{"compound": "Ba₄Ga₂O₇", "space_group": "No. 14", "system": "Ba self-interstitial (Baᵢ), optimal growth conditions for forming the defect", "method": "r²SCAN with HSE06 band edges", "remark": "further charges may be stable", "ΔHf (EF = E_VBM + Eg/2) [eV]": 1.41}
{"compound": "La₄Ti₃O₁₂", "space_group": "No. 148", "method": "r2SCAN meta-GGA", "average linear thermal expansion coefficient at 300 K [×10⁻⁶ K⁻¹]": 10.5, "direction-averaged linear thermal expansivity at 300 K from a full quasi-harmonic calculation [×10⁻⁶ K⁻¹]": 11.3, "average Gruneisen parameter at 300 K": 1.87, "isochoric temperature derivative of pressure at 300 K [MPa/K]": 5.0, "relative volume increase due to zero-point motion [% of volume]": 0.68}